Q: What does PBE+U give for trigonal SrCr₂Si₂O₈ [P3̄c1]?
A: The volume per atom is 15.1 A^3/atom.

Task: estimate the GW (G0W0@PBE) result for orthorhombic PbTiO₃ [Amm2] (using the PbZrO₃ cell parameters).
Answer: computed energy band gap 4.03 eV

Task: estimate the PBE result for monoclinic In₄Ga₂P₅As [Pm] (ε_biax = +2% in the (100) plane).
Answer: volume per atom 25.4 A^3/atom

Task: estimate the RPBE result for a sheet of MoS₂ (isotropic in-plane strain of -2.4%).
Answer: conduction band minimum below the vacuum level 3.85 eV